Calculated properties

H-covered GaN(000-1), reaction GaCl(g) → GaCl* (adsorption of a growth species), H on three top atoms in four, 1.05 nm² cell / r²SCAN+rVV10 (remark: not checked against measurements) / adsorption energy (negative if bound) -1.56 eV
InGaZnO4 (R3m) with Ti on 6.25% of the Zn sites (7.7×10²⁰ cm⁻³), crystal with Ga and Zn in separate layers, periodic array of neutral dopants, at the undoped r2SCAN lattice, site symmetry 3m / DFT (r2SCAN) (remark: not checked against measurements) / mean nearest-neighbor distance of Ti 1.857 Å / shortest nearest-neighbor distance of Ti 1.856 Å / longest nearest-neighbor distance of Ti 1.858 Å / displacement of Ti from the lattice site 0.03 Å / mean nearest-neighbor distance of the replaced atom in the undoped host 1.987 Å
a free-standing (001) film of 6 cation layers cut from polar orthorhombic (Pca21) ZrO2, polar axis c, with 2 NH3 taken up on each face per 27 Å² cell, faces named by its polarization as cut / PBEsol on r²SCAN+rVV10 geometries (remark: not checked against measurements; the film left that phase as it relaxed, and what it became depends on the search) / excess energy per surface area (mean of both faces, relative to the crystal and free NH3 at 0 K) 0.405 J/m² / energy relative to the bulk monoclinic (P21/c) phase and free NH3 at 0 K 164.7 meV per cation
amorphous SiO₂ surface with an OH density of 4.1 nm⁻², reaction [C8H10O2Si]H* + RuO4 → [C8H10O2Si]ORuO2(OH)* at a full inhibitor layer of trimethoxy(phenyl)silane (bound by SiPh(OMe)3 + H* → SiC8H11O2* + CH4O; 2.1 per nm²), slab cell with a surface area of 1.45 nm² / r²SCAN+rVV10 (remark: one patch of a glass that a learned potential made; the slab has a lower form) / Bader charge of the reacting C atom at the transition state 0.55 e / Bader charge of the reacting H atom at the transition state 0.38 e
reaction Ru(cymene)(chd)(g) + 16 NH3(g) → Ru(s) + 16 HCN(g) + 27 H2(g), chd: 1,3-cyclohexadiene, cymene: p-cymene / rev-vdW-DF2 (remark: this method missed its lab check, putting depositions too far uphill) / electronic reaction energy 35.49 eV / reaction free energy with each gas at 1 bar (200 °C) 12.41 eV / reaction free energy with each gas at 1 bar (300 °C) 8.91 eV / reaction free energy with each gas at 1 bar (400 °C) 5.34 eV
amorphous InGaZnO4 of low density (5.24 g/cm³), O atom (bonded to 2 In, 1 Ga and 1 Zn; 2.86 Å from the defect) at an O vacancy holding one H (charge +1; as H on metal; the missing O was bonded to 2 In and 2 Zn; nearest metals Zn at 1.7 Å, In at 2.3 Å, Zn at 2.4 Å, In at 2.8 Å and Zn at 4.3 Å) / DFT (r2SCAN) (remark: not checked against measurements; a learned potential made the glass; includes a lasting rearrangement of the glass; without the cell's charged background, about 0.2 eV higher per unit of positive charge; with the core hole its sign may differ) / initial-state O 1s binding-energy shift (relative to its element's mean in the defect-free film) 0.84 eV / initial-state O 1s binding-energy shift (relative to the same atom without the defect) -0.31 eV
Mo/W₅Si₃/Mo via interface, bcc (110) on both sides, with ≈10 Å of melt-quenched W₅Si₃, lowest total energy among 3 small samples, stack order bottom → top, close-packed rows aligned parallel / LAK + Landauer transport (remark: the same calculation in r2SCAN missed its lab check on sharp joins of pure metals; a learned potential made the glass; the film is partly ordered) / specific resistance 3.00 fΩ m² / mean electron reflection probability 77.0 % / Landauer conductance per area 0.2569 ×10¹⁵ S/m²
polar orthorhombic (Pca21) Hf₀.₅Zr₀.₅O₂ with Ga on 3.12% of the cation sites and Ta on 3.12% of the cation sites, zero stress, single Hf₁₅Zr₁₅GaTaO₆₄ SQS cell, homogeneous polarization switching with polar and spacer layers interchanged / HSE06 on r²SCAN+rVV10 geometries (remark: another path to the same state is lower) / calculated band gap (at the transition state) 5.8 eV
tetragonal (P42/nmc) HfO2 with Y on 6.25% of the cation sites, Ce on 3.12% of the cation sites and compensating vacancies on 1.56% of the O sites, stress-free, one quasi-random Hf29Y2CeO63 cell / HSE06 on r²SCAN+rVV10 geometries (remark: not checked against measurements) / calculated band gap (counting any defect levels) 4.0 eV
second intermediate in the aqueous cleavage of the Si-O bond of Si((CH2)3NH2)(OH)2-OSiH3 (a cluster model of a low-k film or a silane's monolayer) by water, 3 further explicit waters, in pure water, associative path; at this point: adduct / ωB97M-V/SMD//B3LYP-D4 / Si-O Wiberg bond order (bond to the leaving group) 0.52 / intrinsic atomic orbital charge on the central Si 1.76 e / intrinsic atomic orbital charge on the leaving O -1.04 e
amorphous form of In₂O₃, O atom (bonded to 4 In; 3.92 Å from the defect) at interstitial H (charge -1; as H on metal; nearest metals In at 1.8 Å, In at 2.0 Å, In at 2.2 Å, In at 3.0 Å and In at 3.4 Å) / DFT (r2SCAN) (remark: not checked against measurements; a learned potential made the glass; usually not the lowest form at this charge; includes a lasting rearrangement of the glass; without the cell's charged background, about 0.2 eV higher per unit of positive charge; with the core hole its sign may differ) / initial-state O 1s binding-energy shift (relative to its element's mean in the defect-free film) 0.05 eV / initial-state O 1s binding-energy shift (relative to the same atom without the defect) 0.00 eV
extra Ca atom in OSG (SiCOH) with a methyl group on every Si, +2 charge state, average over supercells / r²SCAN+rVV10 on r²SCAN geometries (remark: not checked against measurements; the glass is a bond-switching model; a saddle is unconfirmed) / barrier to migrate 10 Å from its lowest site 1.81 eV
tetragonal yttrium nickel boride (YNiB₄) [I4/mmm, #139], relaxed using the r2SCAN functional / DFT-PBEsol / ballistic conductance per area (across the (001) plane) 0.325 ×10¹⁵ S/m² / ballistic conductance per area (across the (100) plane) 0.325 ×10¹⁵ S/m² / ballistic conductance per area (across the (110) plane) 0.317 ×10¹⁵ S/m² / ballistic conductance per area (across the (101) plane) 0.339 ×10¹⁵ S/m² / ballistic conductance per area (across the (111) plane) 0.332 ×10¹⁵ S/m²
wurtzite AlN with Ca on 33.3% of the cation sites and V on 16.7% of the cation sites, stress-free, one quasi-random Al24Ca16V8N48 cell, single domain / DFT (r2SCAN) (remark: the same calculation in r2SCAN+rVV10 missed its lab check) / piezoelectric constant d33 8.9 pm/V / piezoelectric constant d31 -6.4 pm/V / piezoelectric constant d15 -8.4 pm/V / piezoelectric constant d33,f of a clamped film (along c) 3.53 pm/V
amorphous indium zinc oxide with an atomic In:Zn ratio of 1:5, In atom (with a share of the trapped electrons; neighbours O at 2.13, 2.14, 2.17 and 2.20 Å; nearest metal Zn at 2.68 Å; 2.29 Å from the defect) at an O vacancy (charge 0; the missing O was bonded to 1 In and 4 Zn; nearest metals Zn at 1.7 Å, Zn at 1.7 Å, In at 2.3 Å, Zn at 2.3 Å and Zn at 2.4 Å) / DFT (r2SCAN) (remark: such values missed their lab check, which had only other elements; a learned potential made the glass; it may ionize in a larger cell) / quadrupole coupling C_Q of ¹¹⁵In 133 MHz / field-gradient asymmetry η 0.82
an adlayer of atomic W on W(110), 1.14 nm² cell / rev-vdW-DF2 / work function (0.9 per nm²) 4.57 eV / mean Bader charge per adsorbate (0.9 per nm²) -0.18 e / work function (14.1 per nm²) 4.99 eV / mean Bader charge per adsorbate (14.1 per nm²) -0.07 e